Simulation summary

crystal	system	functional	remark	result
reaction Ir(C2H4)2(acac)* → Ir(C2H4)2* + acac* on Ir(111) precovered with 7.4 O per nm²	1.61 nm² cell, acac: acetylacetonate	harmonic transition-state theory on rev-vdW-DF2	this method missed its lab check on clean surfaces' barriers; may be too fast, as any rise to the separated fragments isn't counted	decadic logarithm of the forward rate coefficient in s⁻¹ at 200 °C 4.9; decadic logarithm of the forward rate coefficient in s⁻¹ at 300 °C 6.8; decadic logarithm of the forward rate coefficient in s⁻¹ at 400 °C 8.2; common logarithm of the reaction probability per surface collision from the gas phase at 300 °C, layer blocking not included -0.8
Ni(CH2CHCH2)2(ads) → Ni(CH2CHCH2)(ads) + CH2CHCH2(ads) on NiSi(010) (Ni–Si termination, axis order b < a < c)	-	harmonic transition-state theory on optB88-vdW//rev-vdW-DF2	the same calculation in rev-vdW-DF2 missed its lab check on barriers	decadic logarithm of the forward rate coefficient in s⁻¹ at 200 °C 10.5; decadic logarithm of the forward rate coefficient in s⁻¹ at 300 °C 11.1; decadic logarithm of the forward rate coefficient in s⁻¹ at 400 °C 11.6; log10 of the reverse rate coefficient in s⁻¹ per surface site at 300 °C, for unit coverages of the reacting species 2.3; log10 of the probability of reaction per surface impingement from the gas at 300 °C 0.0
elementary step SiHCl3* → SiHCl2* + Cl* on Si-terminated MoSi2(112) (tetragonal phase) at an initial Cl* coverage of 8.1 nm⁻²	surface cell area 1.24 nm²	harmonic transition-state theory on r2SCAN+rVV10//rev-vdW-DF2	the same calculation in rev-vdW-DF2 missed its lab check on clean surfaces' barriers; the surface itself rearranges; the layer has a lower arrangement that the search missed; the layer rearranges into a higher form than its reference, and a lower one may exist; may include a further rebuilding of the surface	decadic logarithm of the forward rate coefficient in s⁻¹ at 200 °C -20.0; decadic logarithm of the forward rate coefficient in s⁻¹ at 300 °C -14.5; decadic logarithm of the forward rate coefficient in s⁻¹ at 400 °C -10.6
transfer of an H atom from adsorbed Mo((CH3)3CN)2(N(CH3)2)2 to the Mo(321) surface, giving Mo(CH3C(CH2)(CH3)N)((CH3)3CN)(N(CH3)2)2* + H*, with 5.4 Si atoms per nm² already adsorbed	surface cell area 1.67 nm²	harmonic transition-state theory on rev-vdW-DF2	this method missed its lab check on clean surfaces' barriers; may be too fast, as any rise to the separated fragments isn't counted	decadic logarithm of the forward rate coefficient in s⁻¹ at 200 °C 9.1; decadic logarithm of the forward rate coefficient in s⁻¹ at 300 °C 10.1; decadic logarithm of the forward rate coefficient in s⁻¹ at 400 °C 10.8; log10 of the probability of reaction per surface impingement from the gas at 300 °C 0.0
reaction ScCp2Cl* → ScCpCl* + (Cp)* on Al/Sc-terminated Al3Sc(111) precovered with 10.3 Sc per nm²	surface cell area 2.03 nm²	harmonic transition-state theory on optB88-vdW//rev-vdW-DF2	the same calculation in rev-vdW-DF2 missed its lab check on clean surfaces' barriers; the program warned about an electronic state; an adsorbed state may be short-lived; it may split as it lands; DFT didn't follow the whole path; may be too fast, as any rise to the separated fragments isn't counted	decadic logarithm of the forward rate coefficient in s⁻¹ at 200 °C 9.6; decadic logarithm of the forward rate coefficient in s⁻¹ at 300 °C 10.3; decadic logarithm of the forward rate coefficient in s⁻¹ at 400 °C 10.7
reaction Al(N(CH3)2)2(dmap)* → Al(N(CH3)2)(dmap)* + N(CH3)2* on Al-terminated Ni2Al3(10-11)	dmap: 1-dimethylamino-2-propoxide	harmonic transition-state theory on rev-vdW-DF2	this method missed its lab check on barriers; the barrier may be far too high, as the path may not begin at the reactant's lowest pose	decadic logarithm of the forward rate coefficient in s⁻¹ at 200 °C 1.4; decadic logarithm of the forward rate coefficient in s⁻¹ at 300 °C 3.3; decadic logarithm of the forward rate coefficient in s⁻¹ at 400 °C 4.7; log10 of the reverse rate coefficient in s⁻¹ per surface site at 300 °C, for unit coverages of the reacting species -0.7; log10 of the probability of reaction per surface impingement from the gas at 300 °C 0.0
the reaction Rh(acac)(cod)* → Rh(cod)* + acac* on Rh(111) precovered with 11.4 Al per nm²	1.57 nm² cell, acac: acetylacetonate, cod: 1,5-cyclooctadiene	harmonic transition-state theory on r2SCAN+rVV10//rev-vdW-DF2	the same calculation in rev-vdW-DF2 missed its lab check on clean surfaces' barriers; a bond is so stretched that an adsorbate may be little more than its pieces; the layer has a lower arrangement that the search missed; the search may have missed a lower arrangement of the layer; the slab's lower magnetic state isn't used; may be too fast, as any rise to the separated fragments isn't counted	decadic logarithm of the forward rate coefficient in s⁻¹ at 200 °C 11.5; decadic logarithm of the forward rate coefficient in s⁻¹ at 300 °C 11.8; decadic logarithm of the forward rate coefficient in s⁻¹ at 400 °C 11.9
cyclo[C(CH2CH3)CH2CH2CH2CH2]* → cyclo[C(CH2CH3)CH2CH2CH2CH]* + H* on the Al-terminated (100) surface of NiAl	-	harmonic transition-state theory on rev-vdW-DF2	this method missed its lab check on barriers	decadic logarithm of the forward rate coefficient in s⁻¹ at 200 °C 4.3; decadic logarithm of the forward rate coefficient in s⁻¹ at 300 °C 5.9; decadic logarithm of the forward rate coefficient in s⁻¹ at 400 °C 7.1; log10 of the reverse rate coefficient in s⁻¹ per surface site at 300 °C, for unit coverages of the reacting species -0.3
Cl abstraction by adsorbed Al(CH3CH(CH2)CH3)3 from CuCl* to form Al(CH3CH(CH2)CH3)3Cl* and Cu* over θ phase CuAl2(101) terminated by Al and Cu	-	harmonic transition-state theory on r2SCAN+rVV10//rev-vdW-DF2	the same calculation in rev-vdW-DF2 missed its lab check on barriers; only an estimate, as no saddle converged	log10 of the site-normalized forward rate constant in s⁻¹ at unit coverages, 200 °C 6.5; log10 of the site-normalized forward rate constant in s⁻¹ at unit coverages, 300 °C 7.4; log10 of the site-normalized forward rate constant in s⁻¹ at unit coverages, 400 °C 8.1; log10 of the reverse rate coefficient in s⁻¹ per surface site at 300 °C, for unit coverages of the reacting species 8.5
reaction Ti(N(CH3)2)Cl2* → Ti(N(CH3)2)Cl* + Cl* on Si-terminated C49-TiSi2(021) (axes a < c < b)	-	harmonic transition-state theory on r2SCAN+rVV10//rev-vdW-DF2	the same calculation in rev-vdW-DF2 missed its lab check on barriers	decadic logarithm of the forward rate coefficient in s⁻¹ at 200 °C 10.7; decadic logarithm of the forward rate coefficient in s⁻¹ at 300 °C 10.9; decadic logarithm of the forward rate coefficient in s⁻¹ at 400 °C 11.1; log10 of the reverse rate coefficient in s⁻¹ per surface site at 300 °C, for unit coverages of the reacting species 5.8
reaction SiH2Cl2* → SiHCl2* + H* on Si-terminated PtSi(011) (axes b < a < c) precovered with 3.8 CH2CHCH2 per nm²	surface cell area 1.58 nm²	harmonic transition-state theory on r2SCAN+rVV10//rev-vdW-DF2	the same calculation in rev-vdW-DF2 missed its lab check on clean surfaces' barriers	decadic logarithm of the forward rate coefficient in s⁻¹ at 200 °C 2.6; decadic logarithm of the forward rate coefficient in s⁻¹ at 300 °C 4.1; decadic logarithm of the forward rate coefficient in s⁻¹ at 400 °C 5.1; log10 of the reverse rate coefficient in s⁻¹ per surface site at 300 °C, for unit coverages of the reacting species -0.4; common logarithm of the reaction probability per surface collision from the gas phase at 300 °C, layer blocking not included -8.1
RuOF4* + Al* → RuOF3* + AlF* over Ru(0001) at an Al precoverage of 13.8 per nm²	surface cell area 1.02 nm²	harmonic transition-state theory on optB88-vdW//rev-vdW-DF2	the same calculation in rev-vdW-DF2 missed its lab check on clean surfaces' barriers; an adsorbed state may be short-lived; it may split as it lands; the surface itself rearranges; the barrier may be too high, as the path starts above the reactants' lowest state; the barrier may be too low, as DFT didn't follow the whole path; may be too fast, as any rise to the separated fragments isn't counted	log10 of the site-normalized forward rate constant in s⁻¹ at unit coverages, 200 °C 0.7; log10 of the site-normalized forward rate constant in s⁻¹ at unit coverages, 300 °C 3.0; log10 of the site-normalized forward rate constant in s⁻¹ at unit coverages, 400 °C 4.5